Crystal	Case	Theory	Remark	Result
Br-terminated Si(100)-(2×1), one Br per dimer atom	etch step (*Si)2(*SiBr)SiBr + Br2(g) → (*Si)2SiBr2 + *SiBr2 (Br2 breaking the Si-Si dimer bond), 1.18 nm² cell	HSE06-D3(BJ)//r²SCAN+rVV10	r2SCAN+rVV10 missed its lab check on barriers; a ligand bridges two atoms, which the equation doesn't show; a lower path may exist	backward reaction barrier 0.79 eV
α-cristobalite SiO2(101) with 4.9 single silanols per nm²	etch step (*O)Si(CH3)3 + HF(g) + NH3(g) → *OH + NH3(g) + SiF(CH3)3(g) (HF breaking the last Si-O back bond, with NH3 as the proton's relay), 1.63 nm² cell	rev-vdW-DF2//r²SCAN+rVV10	r2SCAN+rVV10 missed its lab check on barriers; a higher saddle may lie on the way; a lower path may exist; other bonds change too; the saddle covers only a later part of the step; the saddle covers only part of the step	backward barrier from the surface-bound products 0.84 eV